DFT results

Within r2SCAN+U+rVV10, NiN4O6 (100) [Pc] is found to have a surface formation energy of 0.05 J/m^2. Within DFT (r2SCAN), Cu6Sr5O8 (411) [Im-3m] (remark: perhaps lowered by a distortion) is found to have a surface formation energy of 0.91 J/m^2. Mo2Na2S3 [P-1] was studied in hybrid DFT (HSE06), where its calculated energy band gap equals 1.93 eV. La4Si4O13 (100) [P-1] was studied in DFT (r2SCAN), where its surface formation energy equals 0.74 J/m^2. Within r2SCAN+rVV10, Zr2CsOTe2 [P4/mmm] is found to have a bulk modulus B0 of 49 GPa. Within r2SCAN+rVV10, TaScO4 [P2_1/c] is found to have an electron effective mass m* of 0.73 m0. Within hybrid DFT (HSE06), In3Zn2Li3Se4S4 [P2_1/m] is found to have a calculated energy band gap of 2.36 eV. Ta2Zn3O8 [C2/c] was studied in DFT (r2SCAN), where its net magnetization equals 0.00 μB per atom. Within DFT (r2SCAN), the (110) surface of CaCoAlO4 [Pnma] (no spin) is found to have a surface formation energy of 2.01 J/m^2. The (132) surface of Fe3V2O8(AsO4) [Cmcm] was studied in r2SCAN+U, where its ionization energy equals 7.96 eV. Within DFT (r2SCAN), the (0001) surface of BaSb2O6 [P-31m] (remark: may be polar) is found to have a surface formation energy of 2.11 J/m^2. Cu3Se2 (101) [Imma] was studied in DFT (r2SCAN), where its surface formation energy equals 0.41 J/m^2. Within hybrid DFT (HSE06), Ca3N2 [C2/m] is found to have a calculated energy band gap of 2.21 eV. Experimentally, Ca3N2 (α, anti-bixbyite, Ia-3) has a band gap of 1.55 eV. GaTi2O [P6_3/mmc] was studied in DFT (r2SCAN) (remark: the magnetic order is undecided), where its net magnetization equals 0.00 μB per atom. Within DFT (r2SCAN), Sc2GdCs3O6 [C2/m] is found to have a calculated density of 6.01 g/cm³, a formation energy with respect to competing phases of 92 meV per atom and a crystal binding energy relative to isolated atoms of 5.39 eV atom⁻¹. Within DFT (r2SCAN), NiTlO3 (021) [Pnma] is found to have a surface formation energy of 1.19 J/m^2.